At the transition-state theory on HSE06-D3(BJ)//r2SCAN+rVV10 level, the reaction [C5H9O2]* + Ru(EtCp)2 → EtCp* + [C5H9O2]Ru(EtCp) (Ru(EtCp)2 = bis(ethylcyclopentadienyl)ruthenium) at a full inhibitor layer of pivalic acid (bound by tBuCOOH + OH* → C5H9O2* + H2O; 2.8 per nm²), less one molecule per cell, on amorphous SiO2 surface with an OH density of 4.1 nm⁻² (1.45 nm² cell, gas at 10 Pa) (remark: not checked against measurements; from a constrained structure, not a true saddle; one patch of a glass that a learned potential made; the slab has a lower form; with estimated vibrations) shows a log10 of the rate constant of the reaction from the adsorbed state in s⁻¹ (250 °C) of -41.6.